Computed values

Fe2Rh4InGa in P4/mmm by SevenNet-l3i5 (machine-learned potential) => formation energy per atom -0.36 eV atom⁻¹
Nb2MoWSe8 in Pm, (001) biaxial strain, ε = -2% by r²SCAN+D3(BJ) (remark: doubtful: the cells may differ in a second way, such as a distortion that only some of them made, so their differences needn't come from the stated change) => optical reflectance for 589 nm light 35.93 %, index of refraction n for 589 nm light 3.928, k (589 nm) 0.488, index of refraction n for 193 nm light 1.768, k (193 nm) 2.207